Simulation summary

According to PBE, tetragonal strontium zirconium oxide [I4/mcm] has a hole mass (harmonic mean over directions) of 2.304 m_e.
At the PBEsol level, GeSc2Se2Te2 [I-4m2] (biaxial ε∥ = -0.75%, (001) plane) shows a lattice constant a of 5.556 Å, a lattice constant c of 11.45 Å, a density of 5.410 g/cm³, a mean distance to the nearest neighbour of 2.762 Å, a shortest distance from Sc to its first shell of neighbours of 2.738 Å and a longest distance from Sc to its first shell of neighbours of 2.825 Å.